Calculated properties

ZnSbO3F [Cm] was studied in r2SCAN+rVV10, where its crystallographic density D_x equals 6.21 g/cc, its energy relative to competing phases equals 23 meV per atom and its crystal binding energy relative to isolated atoms equals 4.21 eV/atom.

Within r2SCAN, DyHCl [P4/nmm] is found to have a crystallographic density D_x of 6.41 g/cc, an energy relative to competing phases of 239 meV per atom and a Fermi-level density of states of 0.45 per eV per atom.

Within r2SCAN, Ba4ZnO [Cmcm] is found to have a crystallographic density D_x of 3.87 g/cc, an energy relative to competing phases of 48 meV per atom, a crystal binding energy relative to isolated atoms of 3.03 eV/atom and a Fermi-level density of states of 0.53 per eV per atom.

Within r2SCAN0, Sr3Y8CrF32 [P1] is found to have a crystallographic density D_x of 4.75 g/cc.

Within r2SCAN+rVV10, CdGa2SiP4 [Pmn21] is found to have a crystallographic density D_x of 4.07 g/cc, an energy relative to competing phases of 13 meV per atom and a crystal binding energy relative to isolated atoms of 3.69 eV/atom.

Cs4MgAl3Si4 [P-42m] was studied in r2SCAN, where its crystallographic density D_x equals 3.46 g/cc, its energy relative to competing phases equals 33 meV per atom, its crystal binding energy relative to isolated atoms equals 2.92 eV/atom and its Fermi-level density of states equals 0.53 per eV per atom.

Bi2RuSbO6(SeO4)2 [P-31c] was studied in r2SCAN+rVV10, where its crystallographic density D_x equals 6.02 g/cc, its energy relative to competing phases equals 66 meV per atom and its crystal binding energy relative to isolated atoms equals 4.06 eV/atom.

Within r2SCAN, HfTi2TaC3N [R3m] is found to have a crystallographic density D_x of 9.70 g/cc, an energy relative to competing phases of 33 meV per atom, a crystal binding energy relative to isolated atoms of 7.61 eV/atom and a Fermi-level density of states of 0.26 per eV per atom.

HfSe3 [Pbcn] was studied in rev-vdW-DF2, where its crystallographic density D_x equals 7.13 g/cc and its energy relative to competing phases equals 12 meV per atom.

Ti2AgC [P-3m1] was studied in r2SCAN, where its crystallographic density D_x equals 6.29 g/cc, its crystal binding energy relative to isolated atoms equals 5.50 eV/atom and its Fermi-level density of states equals 0.50 per eV per atom.

LiPtBi [P63/mmc] was studied in r2SCAN+rVV10, where its crystallographic density D_x equals 11.87 g/cc, its crystal binding energy relative to isolated atoms equals 3.86 eV/atom and its Fermi-level density of states equals 0.30 per eV per atom.

L10 MnIr was studied in r2SCAN, where its crystallographic density D_x equals 15.14 g/cc, its energy relative to competing phases equals -132 meV per atom, its crystal binding energy relative to isolated atoms equals 5.65 eV/atom and its Fermi-level density of states equals 0.47 per eV per atom.

Mn3TiN4 [P4/mmm] was studied in r2SCAN, where its crystallographic density D_x equals 5.96 g/cc, its energy relative to competing phases equals 20 meV per atom, its crystal binding energy relative to isolated atoms equals 5.10 eV/atom and its Fermi-level density of states equals 0.40 per eV per atom.

Ti7Al13 [P4/mmm] (spin-restricted) was studied in r2SCAN, where its crystallographic density D_x equals 3.62 g/cc, its crystal binding energy relative to isolated atoms equals 4.38 eV/atom and its Fermi-level density of states equals 0.562 per eV per atom.

Ag6BiO8(CO3) [R3m] was studied in r2SCAN+rVV10, where its crystallographic density D_x equals 7.02 g/cc, its energy relative to competing phases equals 31 meV per atom, its crystal binding energy relative to isolated atoms equals 3.72 eV/atom and its Fermi-level density of states equals 0.50 per eV per atom.

Sc3SbTe3 [P2/m] was studied in r2SCAN+rVV10, where its crystallographic density D_x equals 5.27 g/cc, its energy relative to competing phases equals 35 meV per atom, its crystal binding energy relative to isolated atoms equals 4.60 eV/atom and its Fermi-level density of states equals 0.06 per eV per atom.